Calculated properties

Compound  Symmetry  System  experiment  Functional  Remark  Result
orthorhombic Co3Zn3As2  Pmm2, no. 25  -  -  PBEsol  -  density of states within about 0.2 eV of the Fermi level 0.601 states/eV per atom
monoclinic Si6Ge5C  Cm, no. 8  -  -  HSEsol  -  calculated band gap 0.65 eV
B1 CdO  -  -  formation enthalpy = -258.35 kJ/mol (monteponite)  rSCAN  doubtful: it includes the strain energy of another functional's geometry  formation energy -1.25 eV/atom
Hf4Ni3P8  P-4m2  on the lattice of Ti4Ni3P8  -  PBE  -  density of states within about 0.4 eV of the Fermi level 0.349 states/eV per atom
In2Al4N5Sb  P3m1  +2% biaxial strain in the (0001) plane, other dimensions held  -  rev-vdW-DF2  -  mean distance to the nearest neighbour 2.043 Å; shortest distance from Sb to its first shell of neighbours 2.779 Å; longest distance from Sb to its first shell of neighbours 2.779 Å
CoGeO3  C2/c  spins ferromagnetic  -  PBEsol  -  magnetic moment 0.60 μB/atom
trigonal Mo4S3Se4Te  P3m1, no. 156  -  -  GFN1-xTB (tight binding)  doubtful: it relaxed to a cell whose proportions differ from the given one's by over 8%  bulk modulus 52 GPa
InGaSe2  -  sheet  -  PET-OMAD-S+D3(BJ) (machine-learned potential)  -  lowest optical phonon at the zone centre (negative if imaginary) 39.10 cm⁻¹
eta2-AlCu  -  -  -  LDA  -  shortest distance from Al to its first shell of neighbours 2.354 Å; longest distance from Al to its first shell of neighbours 3.026 Å
HfSnGe2O8  I-4m2  -  -  MACE-MPA-0 (machine-learned potential)  -  volume 11.9 Å³/atom
trigonal TaBSi2  P3m1, no. 156  -  -  r2SCAN  -  lowest optical phonon at the zone centre (negative if imaginary) 232.8 cm⁻¹
Y2InGaO6  P-6m2  at 4 GPa  -  PET-OMAD-S+D3(BJ) (machine-learned potential)  -  volume 12.7 Å³/atom
trigonal RbCrW2O8  P-3m1, no. 164  -  -  PBE+U  -  largest spin moment on one atom 2.870 μB
tetragonal ScInN2  P4/mmm, no. 123  -  -  PBEsol  -  elastic constant C13 127.7 GPa; elastic constant C33 309.3 GPa; elastic constant C44 130.1 GPa
trigonal Ge2SbGaTe5  P3m1, no. 156  +3% equibiaxial strain in (0001), other strain components zero  -  r2SCAN+rVV10  doubtful  density of states within about 0.2 eV of the Fermi level 0.197 states/eV per atom
Ce2AsO2  I4/mmm  -  -  PBEsol  -  magnetic moment 0.20 μB/atom
orthorhombic ZrTi3O8  Cmmm, no. 65  under biaxial strain of -1.6% in the (010) plane  -  vdW-DF  -  hole mass (harmonic mean over directions) 2.679 m_e
trigonal CdSnPbCl6  P312, no. 149  -  -  HSE03  -  calculated smallest direct gap 2.468 eV
In4Cr3FeO8  R-3m  -  -  PBE+U  -  largest spin moment on one atom 4.260 μB
trigonal In6N5P  P3m1, no. 156  -  -  PBE+D3(BJ)  -  volume 17.4 Å³/atom
tetragonal Ag2In2SbF  P4mm, no. 99  at 10 GPa  -  LDA  -  density of states within about 0.2 eV of the Fermi level 0.245 states/eV per atom
trigonal MoSiC2  P3m1, no. 156  P3m1 ordering, 12% unlike pairs  -  PBE  -  volume 11.6 Å³/atom
Cu2FeSnS4  Fmm2  +1.5% uniaxial strain along [100]  -  PBEsol  -  magnetic moment 0.00 μB/atom
tetragonal SrCd2Ge2  I4/mmm, no. 139  -  -  SevenNet-l3i5 (machine-learned potential)  -  formation energy -0.32 eV/atom